Calculated properties

According to DFT-r2SCAN, the (1 1 1̄) Cu₂HgSiSe₃S surface (space group Cm, No. 8) (outermost layer a half-occupied layer of Hg, subsurface S, from the bulk band edges) has an IP of 4.9 eV.
According to DFT-HSE06, the (1 1 0) chalcopyrite InAlAs₂ surface (space group I4̄2d, No. 122) (outermost layer As, subsurface InAl, from the bulk band edges) has an IP of 5.5 eV.
According to DFT-HSE06, the (010) surface of Zn4MnTe5 (space group Cm) (ending in Zn4MnTe5 over Zn4MnTe5, from the bulk band edges) has an IP of 5.8 eV.
According to DFT-r2SCAN, the (0 0 1) Ca₄TiN₄ surface (space group P1̄, No. 2) (outermost layer Ca, subsurface CaN, from the bulk band edges) has an IP of 2.3 eV.
According to DFT-r2SCAN, the (10-11) surface of Ba4IrO6 (space group R-3c) (ending in half a plane of O over half a plane of Ir, half a plane of O and Ba, from the bulk band edges) has an IP of 3.2 eV.
According to DFT-HSE06, the (1 0 1) Li₄UO₅ surface (space group I4/m, No. 87) (outermost layer Li, subsurface O, from the bulk band edges) has an IP of 6.1 eV.
At the r2SCAN+U level, the (0 1 0) Y₄Mo₄O₁₁ surface (space group Pbam, No. 55) (outermost layer Y, subsurface Y and 4 O, from the bulk band edges) shows an IP of 2.0 eV.
According to DFT-HSE06, the (011̄8) CdInAsS surface (space group R3m, No. 160) (outermost layer CdInAsS, subsurface CdInAsS, from the bulk band edges) has an IP of 5.6 eV.
According to DFT-HSE06, the (0 1 0) ZnBeTe₂ surface (space group Pmn2₁, No. 31) (outermost layer BeTe, subsurface BeTe, from the bulk band edges) has an IP of 5.5 eV.
At the DFT-r2SCAN level, the (001) surface of La2CrN4 (space group Pnma) (ending in La over 2 N, from the bulk band edges) shows an IP of 3.2 eV.
According to DFT-HSE06, the (101̄4) GaZr₂(PO₄)₃ surface (space group R3̄c, No. 167) (outermost layer ZrO₂, subsurface O, from the bulk band edges) has an IP of 7.0 eV.
According to r2SCAN+U, the (1 1 0) MnSc₂O₄ surface (space group Fd3̄m, No. 227) (outermost layer a half-occupied layer of O, subsurface a half-occupied layer of Sc, a half-occupied layer of O and MnScO₂, from the bulk band edges) has an IP of 5.8 eV.
According to r2SCAN+U, the (1 1 0) Ba₄MnSn₃O₁₂ surface (space group Im3̄m, No. 229) (outermost layer a half-occupied layer of O, subsurface Ba₂MnSnO₂, from the bulk band edges) has an IP of 6.2 eV.
At the DFT-HSE06 level, the (0 0 1) Cs₃AlAs₂ surface (space group P2₁/c, No. 14) (outermost layer Cs, subsurface Cs and As, from the bulk band edges) shows an IP of 2.3 eV.
According to DFT-HSE06, the (1 0 1) Mg₂HgCdSe₄ surface (space group I4̄2m, No. 121) (outermost layer a half-occupied layer of Se, subsurface Mg, Se and Cd, from the bulk band edges) has an IP of 6.5 eV.
At the DFT-HSE06 level, the (1 1 0) monoclinic fergusonite LuNbO₄ surface (outermost layer LuO, subsurface O, from the bulk band edges) shows an IP of 6.6 eV.
According to DFT-HSE06, the (101̄1) BaCaAs₂ surface (space group P6̄m2, No. 187) (outermost layer a half-occupied layer of As, subsurface Ca, from the bulk band edges) has an IP of 3.9 eV.
At the DFT-HSE06 level, the (1 0 0) Ba₂LaAlTe₅ surface (space group Cmc2₁, No. 36) (outermost layer a half-occupied layer of Ba₂LaAlTe₅, subsurface Ba₂LaAlTe₅, from the bulk band edges) shows an IP of 4.9 eV.
At the DFT-r2SCAN level, the (101̄0) AgCuAl₂O₄ surface (space group P6̄m2, No. 187) (outermost layer CuO₂, subsurface 2 Al, from the bulk band edges) shows an IP of 5.1 eV.
At the DFT-HSE06 level, the (10-17) surface of MgCdO2 (space group R-3m) (ending in half a plane of Cd over O, from the bulk band edges) shows an IP of 5.4 eV.
At the DFT-HSE06 level, the (0 0 1) K₂Pd₃S₄ surface (space group Fddd, No. 70) (outermost layer K, subsurface 2 S, from the bulk band edges) shows an IP of 4.5 eV.
According to DFT-r2SCAN, the (100) surface of Au2S (space group Pn-3m) (ending in half a plane of Au over S, from the bulk band edges) has an IP of 6.6 eV.
At the DFT-HSE06 level, the (1 0 1) La₂MoO₅ surface (space group I4/m, No. 87) (outermost layer O, subsurface LaO, from the bulk band edges) shows an IP of 4.8 eV.
At the DFT-r2SCAN level, the (100) surface of ZnBeSe2 (space group Pmc21) (ending in BeSe over ZnSe, from the bulk band edges) shows an IP of 6.0 eV.